r2SCAN+rVV10, with faces that PET-OMat relaxed and DFT didn't run on Na2BaSnTe4 in I-42m, no. 121, face: (0 0 1) finished: formation energy of a 5 nm particle, from slabs that a learned potential alone relaxed = -0.999 eV per atom
r2SCAN, with faces that PET-OMat relaxed and DFT didn't run on YTiNbO6 in Cm, no. 8 finished: formation energy of a 5 nm particle, from slabs that a learned potential alone relaxed = -3.293 eV per atom
r2SCAN, with faces that PET-OMat relaxed and DFT didn't run on SrLa2S2F4 in I4/mmm, no. 139 finished: formation energy of a 5 nm particle, from slabs that a learned potential alone relaxed = -3.644 eV per atom
r2SCAN, with faces that PET-OMat relaxed and DFT didn't run on GaRhF6 in R-3, no. 148 finished: formation energy of a 5 nm particle, from slabs that a learned potential alone relaxed = -2.265 eV per atom
r2SCAN, with faces that PET-OMat relaxed and DFT didn't run on double perovskite Ba2ScTaO6 in Fm-3m, no. 225 finished: formation energy of a 5 nm particle, from slabs that a learned potential alone relaxed = -3.384 eV per atom
LDA, with faces that PET-OMat relaxed and DFT didn't run on SbO(PO4) in C2/c, no. 15 finished: formation energy of a 5 nm particle, from slabs that a learned potential alone relaxed = -1.992 eV per atom
r2SCAN, with faces that PET-OMat relaxed and DFT didn't run on CaZnOS in P63mc, no. 186 finished: formation energy of a 5 nm particle, from slabs that a learned potential alone relaxed = -1.993 eV per atom
r2SCAN, with faces that PET-OMat relaxed and DFT didn't run on KGdO2 in R-3m finished: formation energy of a 5 nm particle, from slabs that a learned potential alone relaxed = -2.845 eV per atom
r2SCAN+rVV10, with faces that PET-OMat relaxed and DFT didn't run on LiIrS2 in P-3m1, face: (0 0 1) finished: formation energy of a 5 nm particle, from slabs that a learned potential alone relaxed = -0.793 eV per atom
r2SCAN, with faces that PET-OMat relaxed and DFT didn't run on LiCa in Pm-3m, no. 221, face: (1 0 0) finished: formation energy of a 5 nm particle, from slabs that a learned potential alone relaxed = 0.107 eV per atom
r2SCAN, with faces that PET-OMat relaxed and DFT didn't run on LiIr2Zn in P-3m1, no. 164, face: (0 0 1) finished: formation energy of a 5 nm particle, from slabs that a learned potential alone relaxed = -0.046 eV per atom
r2SCAN, with faces that PET-OMat relaxed and DFT didn't run on cubic double perovskite Ba2MgWO6 finished: formation energy of a 5 nm particle, from slabs that a learned potential alone relaxed = -2.904 eV per atom
r2SCAN, with faces that PET-OMat relaxed and DFT didn't run on KAuF4 in I4/mcm, no. 140, face: (0 0 1) finished: formation energy of a 5 nm particle, from slabs that a learned potential alone relaxed = -1.939 eV per atom
r2SCAN, with faces that PET-OMat relaxed and DFT didn't run on scheelite-type BaWO4 in I41/a finished: formation energy of a 5 nm particle, from slabs that a learned potential alone relaxed = -2.822 eV per atom
r2SCAN, with faces that PET-OMat relaxed and DFT didn't run on Gd2CuO4 in I4/mmm, no. 139 finished: formation energy of a 5 nm particle, from slabs that a learned potential alone relaxed = -2.782 eV per atom
r2SCAN, with faces that PET-OMat relaxed and DFT didn't run on GdNpO4 in P4/mmm finished: formation energy of a 5 nm particle, from slabs that a learned potential alone relaxed = -3.492 eV per atom